Computed values

With DFT (r2SCAN), we obtain for the Vac_Hf-Nb_Hf associate in monoclinic HfO₂ [No. 14] (in the q = -3 charge state) a Bader charge of O (one atom 4.0 Å from the defect's centre) of -1.29 e, a Bader charge of Hf (one atom 4.3 Å from the defect's centre) of 2.62 e and a Bader charge of Hf (one atom 4.5 Å from the defect's centre) of 2.65 e.